Task: estimate the r2SCAN molecular dynamics result for the recoil ejection of Cl from the surface of dimerized Si(100) (2×1) carrying 1.7 Cl atoms/nm² on former H sites of an adlayer of one H per dimer atom (kick along the outward normal to the Cl atom, which has 1 Cl-Si bond to the surface and is outermost, 1.18 nm² cell at 0 K, one trajectory after a recoil of 5.013 eV).
Answer: local moment μ_Cl (within atomic spheres, t = 10.18 fs) 0.00 μ_B, local moment μ_Cl (within atomic spheres, t = 22.52 fs) 0.00 μ_B, local moment μ_Cl (within atomic spheres, t = 35.72 fs) 0.00 μ_B, local moment μ_Cl (within atomic spheres, t = 55.52 fs) 0.35 μ_B and local moment μ_Cl (within atomic spheres, t = 77.52 fs) 0.46 μ_B